Computed values

Compound, Method, Remark, Barrier to phosphorus migration by an interstitial or interstitialcy mechanism along [1-10] [eV], Barrier to phosphorus migration by an interstitial or interstitialcy mechanism along [11-2] [eV]
P GB diffusion in bcc Mo (along the Σ3(111)[1-10] STGB), RPBE, the same calculation in r2SCAN missed its lab check, 2.11, 2.11